First-principles data

| Compound | Symmetry | Case | measured | Functional | Result |
|---|---|---|---|---|---|
| cubic ReTa | Pm-3m, #221 | - | - | DFT (r2SCAN) | density 18.84 g/cm³; energy above competing phases -107 meV/atom; cohesive energy 8.26 eV/atom; states at Fermi level 0.21 per eV per atom |
| cubic MnCl | Pm-3m, #221 | share: 10 | - | HSE06 with 10% exact exchange | band gap by HSE06 with 10% exact exchange 0.00 eV |
| rhombohedral VCrO3 | R3m, #160 | - | - | r²SCAN+U | largest atomic moment 2.61 μB; magnetisation 1.12 T; size of the spin polarisation at Fermi level 92 %; lead of parallel spins over the best other order 6 meV per magnetic atom |
| tetragonal MgBaSiO4 | I-4, #82 | - | - | hybrid DFT (HSE06) | computed least direct gap 6.11 eV |
| hexagonal ZnYPO | P63mc, #186 | - | - | DFT (r2SCAN) | net magnetic moment 0.00 μB per atom |
| γ-FeNaO2 | - | - | FeNaO2 (phase not stated): density 4.05 g/cm³ | r²SCAN+U | density 3.31 g/cm³; energy above competing phases 10 meV/atom |
| cubic MnKCl3 | Pm-3m, #221 | - | - | r²SCAN+U | computed band gap 4.68 eV |
| NaMn2GaO4 | I-42m | - | - | r²SCAN+U | net magnetic moment 0.00 μB per atom |
| Heusler TiCo2Si | - | - | - | DFT (r2SCAN) | density 6.90 g/cm³; energy above competing phases -98 meV/atom; cohesive energy 5.39 eV/atom; states at Fermi level 0.20 per eV per atom |
| tetragonal ZnPtC4N4 | P42/mcm, #132 | - | - | DFT (r2SCAN) | formation energy 0.09 eV per atom |
| monoclinic FeMnO2 | Cc, #9 | - | - | DFT (r2SCAN) | net magnetic moment 0.25 μB per atom |
| tetragonal MnCsCl4 | P4/mmm, #123 | - | - | r²SCAN+U+rVV10 | formation energy -1.59 eV per atom |